transition-state theory on optB88-vdW//r2SCAN+rVV10 (no better than guessing on published processes) predicts that the initial uptake of MoCl5 after the inhibitor butylphosphonic acid (100 Pa; a layer with a one-molecule gap in each cell wherever it stays) on bare Mo(110) vs. AlN(0001) with every outermost Al atom capped, NH2:NH3 = 3:1 (p_precursor = 10 Pa) (remark: r2SCAN+rVV10 missed its lab check on sticking probabilities; first steps on ideal surfaces, not a film's selectivity; this approach missed its lab check on selectivity) has a log10 of the uptake rate on Mo(110) over that on AlN (250 °C) of 2.9.